Calculated properties

Formula, Symmetry, Method, Total magnetic moment per atom [μB per atom]
intermetallic Mn2PdNi5, "Pmmm, orthorhombic", PBE, 1.20